Calculated properties

Calculations on S at the Cl position (S_Cl) in Sr3SiCl2 (C2/m) (1/10 substitution) with DFT-HSE06 yield a substitution energy E_sub of -0.12 eV.

With PET-OMat-S (machine-learned potential), we obtain for Hg at the Ga position (Hg_Ga) (3-fold site) in iron trigallide (FeGa3) (P42/mnm) (1/24 substitution) a substitution energy E_sub of 1.14 eV.